Calculated properties

## Ta₂O₅ in Pmm2, #25, (001) plane strained biaxially by -1%
r2SCAN+rVV10 results
reciprocal of the direction-averaged inverse hole effective mass: 1.834 m_0

## YSc in P6̄m2, #187, [0001] axis strained uniaxially by -0.75%
GGA-PBEsol results
DOS near E_F (about ±0.2 eV): 1.865 states/eV per atom
mean carrier speed at the Fermi energy: 2.674 10⁵ m/s
strain-induced change in total energy: 0.296 meV/atom
uniaxial stress (+ tensile, − compressive): -0.643 GPa